DFT results

* BaO$_6$SrZr$_2$ in P4/mmm, +1.5% strain along [100], no Poisson relaxation: r²SCAN average nearest-neighbor distance 2.261 angstrom, shortest center-to-vertex distance in the Ba coordination polyhedron 2.977 angstrom, longest Ba bond length in the first coordination shell 3.012 angstrom
* TiSeTe, sheet, on the lattice of HfSeTe: PBEsol average nearest-neighbor distance 2.636 angstrom, distance between the outermost atomic planes 3.067 angstrom, avg. NN distance at the Ti site (6 neighbors) 2.681 angstrom
* trigonal Te, biaxially strained by +1.5% in the (11-20) plane, cell otherwise fixed: PBE+D3(BJ) average nearest-neighbor distance 2.929 angstrom, shortest center-to-vertex distance in the Te coordination polyhedron 2.927 angstrom, longest Te bond length in the first coordination shell 2.932 angstrom
* GeO$_4$Ti in P2$_1$: LDA average nearest-neighbor distance 1.763 angstrom, lattice angle β of the conventional cell 90.38 deg, avg. NN distance at the Ti site (4 neighbors) 1.796 angstrom
* GeO$_6$SrTi$_2$ in P4/mmm, cell parameters taken from SrTi$_2$SnO$_6$: PBEsol average nearest-neighbor distance 2.102 angstrom, avg. NN distance at the Ge site (12 neighbors) 2.745 angstrom
* Ni$_4$P$_4$SrZr in C2/m, biaxially strained by -1.5% in the (100) plane, cell otherwise fixed: PBEsol average nearest-neighbor distance 2.328 angstrom, shortest center-to-vertex distance in the Sr coordination polyhedron 2.925 angstrom, longest Sr bond length in the first coordination shell 3.034 angstrom
* GaMg$_6$Sb in P-6m2, cell parameters taken from In$_6$GaSb: PBE average nearest-neighbor distance 3.295 angstrom, avg. NN distance at the Mg site (12 neighbors) 3.367 angstrom
* CdBr2, sheet: PBE average nearest-neighbor distance 2.819 angstrom, distance between the outermost atomic planes 3.132 angstrom, unit cell dimension a 4.060 angstrom, avg. NN distance at the Br site (3 neighbors) 2.819 angstrom
* barium calcium tin oxide (BaCaSn<sub>2</sub>O<sub>6</sub>) in Imm2, lattice fixed to that of BaCaTi<sub>2</sub>O<sub>6</sub>: PBE average nearest-neighbor distance 2.122 angstrom, avg. NN distance at the Sn site (6 neighbors) 2.052 angstrom
* Bi$_2$GeSe$_2$Te$_2$, two-dimensional crystal: PBE average nearest-neighbor distance 2.931 angstrom, distance between the outermost atomic planes 11.04 angstrom, unit cell dimension a 4.218 angstrom, avg. NN distance at the Bi site (6 neighbors) 3.110 angstrom
* alpha-cristobalite GeO$_2$ in P4$_1$2$_1$2, biaxially strained by +2% in the (001) plane, cell otherwise fixed: PBE average nearest-neighbor distance 1.779 angstrom, shortest center-to-vertex distance in the Ge coordination polyhedron 1.779 angstrom, longest Ge bond length in the first coordination shell 1.785 angstrom
* BiBrO in Pnma, biaxially strained by +2.25% in the (001) plane, cell otherwise fixed: r²SCAN average nearest-neighbor distance 2.449 angstrom, shortest center-to-vertex distance in the Bi coordination polyhedron 2.142 angstrom, longest Bi bond length in the first coordination shell 2.272 angstrom
* BiCuLiRh in F-43m, cell parameters taken from LiRhPdBi: PBEsol average nearest-neighbor distance 2.756 angstrom, avg. NN distance at the Cu site (8 neighbors) 2.756 angstrom
* BiO$_4$Ta in I4$_1$/amd, -3% strain along [001], no Poisson relaxation: PBEsol average nearest-neighbor distance 1.930 angstrom, shortest center-to-vertex distance in the O coordination polyhedron 1.846 angstrom, longest O bond length in the first coordination shell 1.846 angstrom
* Cd$_3$Se$_3$SnTe in Pm, cell parameters taken from SnGe$_3$Se$_3$Te: rev-vdW-DF2 average nearest-neighbor distance 2.793 angstrom, avg. NN distance at the Cd site (3 neighbors) 2.842 angstrom
* Si$_5$Sn in P-3m1, cell parameters taken from GeSi$_5$: PBEsol average nearest-neighbor distance 2.330 angstrom, avg. NN distance at the Sn site (4 neighbors) 2.470 angstrom
* O$_{10}$PdPtS$_4$ in P-1, cell parameters taken from PdPtSe$_4$O$_{10}$: rVV10 average nearest-neighbor distance 1.621 angstrom, avg. NN distance at the S site (3 neighbors) 1.595 angstrom
* Rh3Ge in Pm-3m, on the lattice of Pd3Ge: PBE average nearest-neighbor distance 2.780 angstrom, avg. NN distance at the Rh site (12 neighbors) 2.780 angstrom
* Mg4SnO5 in R-3m, on the lattice of Mg4ZnO5: PBE average nearest-neighbor distance 2.100 angstrom, avg. NN distance at the Sn site (6 neighbors) 2.430 angstrom
* γ-AlHO$_2$ in Cmc2$_1$, biaxially strained by +1.6% in the (010) plane, cell otherwise fixed: PBE+D3(BJ) average nearest-neighbor distance 1.462 angstrom, shortest center-to-vertex distance in the O coordination polyhedron 1.009 angstrom, longest O bond length in the first coordination shell 1.965 angstrom
* CrN$_4$W$_3$ in P3m1, cell parameters taken from W$_3$MoN$_4$: PBE average nearest-neighbor distance 2.013 angstrom, avg. NN distance at the Cr site (4 neighbors) 1.895 angstrom
* C$_4$GeSi$_3$Sn$_2$ in P3m1, biaxially strained by -2.25% in the (0001) plane, cell otherwise fixed: rev-vdW-DF2 average nearest-neighbor distance 2.025 angstrom, shortest center-to-vertex distance in the Si coordination polyhedron 1.853 angstrom, longest Si bond length in the first coordination shell 1.914 angstrom
* wurtzite CdS in P6$_3$mc, +4.5% shear deformation between [0001] and [1-100]: PBEsol average nearest-neighbor distance 2.519 angstrom, shortest center-to-vertex distance in the S coordination polyhedron 2.519 angstrom, longest S bond length in the first coordination shell 2.528 angstrom
* SnSi3Ge4 in P3m1, +3% shear strain between [0001] and [1-100]: LDA average nearest-neighbor distance 2.410 angstrom, shortest center-to-vertex distance in the Sn coordination polyhedron 2.522 angstrom, longest Sn bond length in the first coordination shell 2.575 angstrom